DFT results

Crystal & Case & Theory & Remark & Result \\
\hline
SiH₂I₂ adsorbed on (112)-oriented, Si-terminated tetragonal MoSi₂ after prior adsorption of 5.6 I atoms/nm² & 1.24 nm² cell & r2SCAN+rVV10//rev-vdW-DF2 & the same calculation in rev-vdW-DF2 missed its lab check on clean surfaces; the surface itself rearranges; the search may have missed a lower arrangement of the layer & chemisorption or physisorption energy (negative if bound) -0.54 eV; change in adsorbate binding energy from the clean surface (positive = weakened, negative = strengthened) 0.11 eV \\
MoOBr₃ surface species on a Mo₅Si₃(110) slab with silicon termination & - & rev-vdW-DF2 & this method missed its lab check & chemisorption or physisorption energy (negative if bound) -3.66 eV; E_form using solid Mo and HBr, H₂O and H₂ gases as references -4.35 eV \\
Ni(CH₂CHCH₂)₂ adsorbate on Si-terminated NiSi₂(111) bearing 7.8 H atoms nm⁻² & 1.15 nm² cell & RPBE//rev-vdW-DF2 & the same calculation in rev-vdW-DF2 missed its lab check on clean surfaces; the layer rearranges into a higher form than its reference, and a lower one may exist & chemisorption or physisorption energy (negative if bound) 0.04 eV; change in adsorbate binding energy from the clean surface (positive = weakened, negative = strengthened) 1.56 eV \\
HI on Ru(0001) with 1.3 cod nm⁻² preadsorbed & 1.59 nm² cell, cod: 1,5-cyclooctadiene & optB88-vdW//rev-vdW-DF2 & the same calculation in rev-vdW-DF2 missed its lab check on clean surfaces & chemisorption or physisorption energy (negative if bound) -0.72 eV \\
octafluorocyclobutane adsorbed on bare Cu(100) & coverage 0.99 per nm², intact & r2SCAN+rVV10 & this method missed its lab check & E_slab+ads − E_slab − E_ads,free -0.40 eV \\
SiH₃OC(CF₃)(CHC(CF₃)(O)) adsorbed on the Rh (100) facet & - & rev-vdW-DF2 & this method missed its lab check; some starts fell apart, so it may be short-lived & chemisorption or physisorption energy (negative if bound) -2.70 eV; ΔE_f (references: H₂O(g), CH₄(g), SiH₄(g), HF(g), H₂(g)) 6.82 eV \\
MoO2Br2 adsorbed on Si-terminated Mo3Si(110) precovered with 7.4 CH3 per nm² & 1.35 nm² cell & RPBE//rev-vdW-DF2 & the same calculation in rev-vdW-DF2 missed its lab check on clean surfaces; the surface itself rearranges; the layer rearranges into a higher form than its reference, and a lower one may exist; the layer has a lower arrangement that the search missed & chemisorption or physisorption energy (negative if bound) 2.62 eV \\
HCHO/RuAl(110) with mixed Al/Ru termination & - & optB88-vdW//rev-vdW-DF2 & the same calculation in rev-vdW-DF2 missed its lab check & chemisorption or physisorption energy (negative if bound) -1.63 eV; formation energy taking CH₄(g), H₂O(g) and H₂(g) as reference states 0.63 eV \\
Ni(dmap)2 adsorbed on Al/Ni-terminated NiAl(110) precovered with 11.0 H per nm² & 1.64 nm² cell, dmap: 1-dimethylamino-2-propoxide & RPBE//rev-vdW-DF2 & the same calculation in rev-vdW-DF2 missed its lab check on clean surfaces & chemisorption or physisorption energy (negative if bound) -0.06 eV; change in adsorbate binding energy from the clean surface (positive = weakened, negative = strengthened) 0.23 eV \\
SiH₄(ads) on Mo(110) with an initial acetylacetonate coverage of 1.7 per nm² & 1.75 nm² cell, acac: acetylacetonate & RPBE//rev-vdW-DF2 & the same calculation in rev-vdW-DF2 missed its lab check on clean surfaces; the layer rearranges into a higher form than its reference, and a lower one may exist; an adsorbed state may be short-lived; it may split as it lands; the search may have missed a lower arrangement of the layer & chemisorption or physisorption energy (negative if bound) -1.51 eV \\
N2 adsorbed on fluorinated rutile SnO2(110), with 4.7 terminal F and 4.7 bridging F per nm² & coverage 0.78 per nm², intact & HSE06-D3//r2SCAN+rVV10 & not checked against measurements; depends on the slab's thickness & E_slab+ads − E_slab − E_ads,free -0.17 eV \\
atomic F adsorbed on Si-terminated IrSi(011) (axes b < a < c) precovered with 5.1 F per nm² & 1.57 nm² cell & r2SCAN+rVV10//rev-vdW-DF2 & the same calculation in rev-vdW-DF2 missed its lab check on clean surfaces; the surface itself rearranges; the layer rearranges into a higher form than its reference, and a lower one may exist; an adsorbed state may be short-lived & chemisorption or physisorption energy (negative if bound) -3.77 eV; change in adsorbate binding energy from the clean surface (positive = weakened, negative = strengthened) 1.72 eV \\
ZnEt2 adsorbed on graphite(0001) & coverage 0.77 per nm², intact & RPBE-D3//r2SCAN+rVV10 & not checked against measurements & E_slab+ads − E_slab − E_ads,free -0.56 eV \\
Si₃H₈ on Co/Si-terminated CoSi(100) with preadsorbed acac (2.6 nm⁻²) & 1.56 nm² cell, acac: acetylacetonate & RPBE//rev-vdW-DF2 & the same calculation in rev-vdW-DF2 missed its lab check on clean surfaces; an adsorbate has partly split; it may split as it lands & chemisorption or physisorption energy (negative if bound) -0.30 eV \\
MoCl₅ on hydroxyl-covered β-Ga₂O₃(010), terminal OH density 5.8 nm⁻², bridging OH density 5.8 nm⁻² & coverage 0.73 per nm², intact & r2SCAN+rVV10 & not checked against measurements; at best metastable, as a reacted form is lower in r2SCAN+rVV10; a bond of the surface opens & E_slab+ads − E_slab − E_ads,free -2.34 eV \\
PH3 adsorbed on GaN(0001), with three Cl for every four top Ga atoms & coverage 0.95 per nm², intact & RPBE-D3//r2SCAN+rVV10 & not checked against measurements; the slab has an unscreened polarization field; at best metastable, as a reacted form is lower in r2SCAN+rVV10; a bond of the surface opens & E_slab+ads − E_slab − E_ads,free -0.38 eV \\
SiMe4 adsorbed on fluorinated bixbyite In2O3(111), with 3.4 bridging F per nm² & coverage 0.56 per nm², intact & ωB97M-V//r2SCAN+rVV10 & not checked against measurements & E_slab+ads − E_slab − E_ads,free -0.71 eV \\
SiH₂Cl₂ adsorbate on Si-terminated CoSi₂(111) bearing 9.0 Cl atoms nm⁻² & 1.12 nm² cell & r2SCAN+rVV10//rev-vdW-DF2 & the same calculation in rev-vdW-DF2 missed its lab check on clean surfaces; the surface itself rearranges; may include a further rebuilding of the surface & chemisorption or physisorption energy (negative if bound) -0.28 eV; change in adsorbate binding energy from the clean surface (positive = weakened, negative = strengthened) 0.08 eV \\
EtSH adsorbed on fluorinated rutile GeO2(110), with 5.6 terminal F and 5.6 bridging F per nm² & coverage 0.93 per nm², intact & RPBE-D3//r2SCAN+rVV10 & not checked against measurements; the gap nearly closes, so it's sensitive to the cell and method; depends on the slab's thickness & E_slab+ads − E_slab − E_ads,free -0.53 eV \\
HBr adsorbed at the bare WC(0001) surface terminated by W atoms & coverage 1.14 per nm², intact & vdW-DF2 & the same calculation in r2SCAN+rVV10 missed its lab check; at best metastable, as a reacted form is lower in r2SCAN+rVV10 & E_slab+ads − E_slab − E_ads,free -0.25 eV \\
RuCp2 adsorbed on bare monoclinic ZrO2(001) & coverage 0.93 per nm², intact & RPBE-D3//r2SCAN+rVV10 & not checked against measurements; the surface is metastable, as it has a lower form; a bond of the surface opens & E_slab+ads − E_slab − E_ads,free -0.89 eV \\
AlEt3 adsorbed on aminated monoclinic HfO2(001), with 3.8 bridging NH2 and 3.8 bridging OH per nm² & coverage 0.95 per nm², intact & RPBE-D3//r2SCAN+rVV10 & not checked against measurements; counts from the monomer, though the vapour can be largely dimers; the surface is metastable, as it has a lower form & E_slab+ads − E_slab − E_ads,free -1.55 eV \\
O2 adsorbed on bare monoclinic WO3(001) & coverage 0.92 per nm², intact & rev-vdW-DF2//r2SCAN+rVV10 & not checked against measurements & E_slab+ads − E_slab − E_ads,free -0.20 eV \\
SiHMe3 adsorbed on bare bixbyite Y2O3(111) & coverage 0.52 per nm², intact & ωB97M-V//r2SCAN+rVV10 & not checked against measurements; at best metastable, as a reacted form is lower in r2SCAN+rVV10 & E_slab+ads − E_slab − E_ads,free -0.95 eV \\
acetic acid adsorbed on bare Au(111) & coverage 0.86 per nm², intact & rev-vdW-DF2 & the same calculation in r2SCAN+rVV10 missed its lab check; the real surface's reconstruction is left out & E_slab+ads − E_slab − E_ads,free -0.38 eV \\
AlF₃ at Al-terminated ZrAl₃(110) (D0₂₃ phase) & - & rev-vdW-DF2 & this method missed its lab check & chemisorption or physisorption energy (negative if bound) -2.29 eV; formation energy referenced to solid Al and gas-phase HF and H₂ -6.01 eV \\
SiCl₃F adsorbed on the TiSi₂ (131) facet terminated by silicon and titanium (C54 structure, a axis shortest, c axis longest) & - & rev-vdW-DF2 & this method missed its lab check & chemisorption or physisorption energy (negative if bound) -0.76 eV; formation energy w.r.t. HF(g) + SiH₄(g) + HCl(g) + H₂(g) -4.39 eV \\
(dimethylamino)trimethylsilane adsorbed on clean Re(0001) & coverage 0.95 per nm², intact & vdW-DF2 & the same calculation in r2SCAN+rVV10 missed its lab check & E_slab+ads − E_slab − E_ads,free -0.69 eV \\
CF₂(ads) on bare α-phase Al₂O₃(11̄02) & coverage 0.82 per nm², intact & RPBE-D3//r2SCAN+rVV10 & not checked against measurements; at best metastable, as a reacted form is lower in r2SCAN+rVV10; a bond of the surface opens & E_slab+ads − E_slab − E_ads,free -1.08 eV \\
O₂ on Pt(111) bearing a (2×2) quarter layer of O at fcc sites & coverage 0.94 per nm², intact & RPBE & not checked against measurements & E_slab+ads − E_slab − E_ads,free 0.05 eV \\
NiCp2 adsorbed on Ni/Si-terminated NiSi(111) precovered with 7.8 Ni per nm² & 1.54 nm² cell & r2SCAN+rVV10//rev-vdW-DF2 & the same calculation in rev-vdW-DF2 missed its lab check on clean surfaces; an adsorbate's ring lies on the surface, and has nearly left its metal & chemisorption or physisorption energy (negative if bound) -3.37 eV \\
Al(C₂H₅)₃ on Al/Sc-terminated Al₃Sc(111) with preadsorbed acac (2.5 nm⁻²) & 2.03 nm² cell, acac: acetylacetonate & rev-vdW-DF2 & this method missed its lab check on clean surfaces & chemisorption or physisorption energy (negative if bound) -1.24 eV \\